Simulation summary

With GFN1-xTB (tight binding), we obtain for orthorhombic ordered Sn0.5Si0.25Ge0.25 [Imm2] a Voigt–Reuss–Hill shear modulus of 21.80 GPa, a polycrystalline Young's modulus (Hill) of 58.84 GPa, a maximum zone-centre vibrational frequency of the computational cell of 370.1 cm^-1, an excess enthalpy over a mechanical mixture of Imm2 SnGe and Imm2 SnSi of -54.70 meV per atom, an isotropic Poisson ratio (VRH) of 0.349 and a calculated Vickers hardness (empirical relation) of 3.292 GPa.

Calculations on C_Ge (site 3 of 4) in monoclinic ordered Sn0.125Si0.375Ge0.5 [Cm] (25% C) with GGA-PBEsol yield a calculated HOMO-LUMO gap of 0.000 eV.